Computed values

crystal & case & method & perpendicular kinetic energy E$_⊥$ of TiCl at 153.86 fs [eV] & perpendicular kinetic energy E$_⊥$ of TiCl at 201.58 fs [eV] \\
\hline
Cl/TiN(100) at a coverage of 1.4 atoms/nm² on the initially bare surface & recoil ejection of TiCl from the surface, 8.739 eV of recoil energy imparted along the outward normal to the entire TiCl moiety, attached via 5 Ti–N bonds with its Ti lying 2.35 Å beneath the topmost atom, 0.71 nm² simulation cell, 0 K, single run & r2SCAN molecular dynamics & 0.53 & 0.35 \\